pristine Mo(110), surface Mo atom (bonded to 10 Mo, and to O of the adsorbate; 0.2 Å above the adsorbate-free surface's top heavy atom) beside intact adsorbed Hf(MeCp)2Me(OMe), coverage 0.65 per nm² | PBEsol ΔSCF on r²SCAN+rVV10 geometries (remark: its lab check passed, but had no case like this; partly dissociated, with a bond stretched by over 18%; at best metastable, as a reacted form is lower) | E_B(Mo 3d5/2) (E_F = 0, calibrated to one experimental line) 227.99 eV | Mo 3d5/2 binding energy shift relative to the substrate peak 0.10 eV